Computed values

According to r²SCAN, NbW$_{2}$Mo$_{3}$Co$_{7}$ intermetallic in R3m, rhombohedral has an a of 4.764 Å and a unit-cell parameter c of 25.76 Å.
According to r²SCAN, Ti$_{2}$WCo$_{3}$AlGe$_{2}$ in Pm, monoclinic has a magnetization M of 0.20 μ_B/atom.
According to GGA-PBEsol, the B$_{2}$PSb (11$\bar{2}$0) surface in R3m, rhombohedral (6.9 Å film) has a surface energy σ of 1.30 J/m^2.
According to MS1, $\mathrm{Bi_{Te}}$ (site 1 of 2) in Be$_{4}$SeTe$_{3}$ in P$\bar{4}$m2, tetragonal (1 in 24) (remark: doubtful: it includes the strain energy of another functional's geometry) has a substitution energy E$_{sub}$ of 2.74 eV.
According to TASK, a neutral Se vacancy (site 4 of 5) in SnPt4Se10 in P-3m1 (45-atom cell) has a DOS within ~0.4 eV of E$_{F}$ of 0.179 states/eV per atom.
At the vdW-DF-cx level, the (010) facet of MnCu$_{2}$Zn$_{6}$ intermetallic in C2/m, monoclinic (5.7 Å film) (remark: not the ground state) shows a magnetization M of 0.40 μ_B/atom.
At the HSE level, $\mathrm{v_{Ta}}^{0}$ (site 1 of 3) in Ta$_{5}$Cr intermetallic in Cmmm, orthorhombic (24-atom cell) shows a DOS within ~0.4 eV of E$_{F}$ of 0.910 states/eV per atom.
At the r²SCAN level, the (11$\bar{2}$0) facet of CoNiCu$_{2}$ intermetallic in R3m, rhombohedral (6.2 Å film) shows a magnetization M of 0.66 μ_B/atom.
According to GGA-PBEsol, the (001) surface of ZrFe4Si2 in P42/mnm (5.5 Å film) has an electron work function of 4.69 eV.
At the OFR2 level, $\mathrm{v_{Si}}^{0}$ in WMn$_{2}$Si (tungsten manganese silicide) in P4/mmm, tetragonal (32-atom cell) (remark: doubtful: the moment doesn't fit the electron count, so bands are partly filled on this k-mesh) shows a total spin moment per cell of 5.037 μ_B and a largest atomic spin magnetic moment of 0.689 μ_B.
At the r²SCAN level, a (100)-oriented film of LaAuGaAl$_{2}$ intermetallic (about 9 Å thick ({100} on the underlying tetragonal axes), with In for the outermost Al) shows a DOS within ~0.2 eV of E$_{F}$ of 0.526 states/eV per atom.
According to HSE, Cu substituting for Hg in Hg2Zn5Se7 in Imm2 (1 in 4) has a calculated HOMO-LUMO gap of 0.000 eV.
According to r2SCAN+D3(BJ), $\mathrm{La_{i}}^{0}$ in LaHCl$_{2}$ in R3m, rhombohedral (28-atom cell) has a maximum host-atom displacement Δr$_{max}$ of 0.470 Å.
At the r2SCAN+D3(BJ) level, Sn$_{3}$Ge$_{2}$Se$_{10}$ in C2/m, monoclinic shows a calculated E$_{g}$^dir of 0.493 eV.
At the r2SCAN+D3(BJ) level, $\mathrm{v_{Ca}}^{0}$ in CaI$_{2}$ (calcium iodide) in R$\bar{3}$m, rhombohedral (36-atom cell, I-rich) shows a formation energy of 1.32 eV.
At the r2SCAN+D4 level, CaCu$_{2}$In intermetallic in Pmma, orthorhombic shows a DOS within ~0.2 eV of E$_{F}$ of 0.392 states/eV per atom.
According to GGA-PBEsol, Pb$_{3}$TeO$_{4}$I$_{2}$ in Amm2, orthorhombic has a m$_{e}$* of 0.36 m₀.
According to r2SCAN+SOC, $\mathrm{v_{Sr}}^{0}$ in Sr$_{2}$PtZn$_{3}$Ga$_{4}$ intermetallic in P$\bar{4}$m2, tetragonal (30-atom cell, from the pure elements) has a formation energy of 3.37 eV.
At the r²SCAN level, $\mathrm{Pt_{Au}}$ in LaAuS$_{2}$ (lanthanum gold sulfide) in R$\bar{3}$m, rhombohedral (1 in 7) shows an a of 4.454 Å, a unit-cell parameter c of 21.63 Å, an average distance from the dopant site to its 2 nearest neighbors of 2.206 Å and a relative change in mean atomic volume of -0.403 %.
According to HSE, the CsTiO$_{6}$I (11$\bar{2}$0) surface in P312, trigonal (5.2 Å film) has an electron affinity of 3.74 eV.
According to EV93, a neutral N vacancy (next to 4 Sc and 2 Ti) in Sc3TiN4 in Cmmm (32-atom cell) has a DOS within ~0.4 eV of E$_{F}$ of 0.231 states/eV per atom.
According to r²SCAN, $\mathrm{v_{O}}^{0}$ in Ca$_{9}$Sn$_{3}$O$_{2}$ (calcium tin oxide) in P$\bar{3}$m1, trigonal (28-atom cell) has a calculated HOMO-LUMO gap of 0.173 eV.
At the MS1 level, the (010) facet of IrTe$_{5}$ (iridium telluride) in C2/m, monoclinic (8.1 Å film) shows a DOS within ~0.2 eV of E$_{F}$ of 0.615 states/eV per atom.
At the r²SCAN level, the (010) facet of Sc$_{2}$NiAs (scandium nickel arsenide) in Amm2, orthorhombic (5.5 Å film) shows an electron work function of 3.88 eV.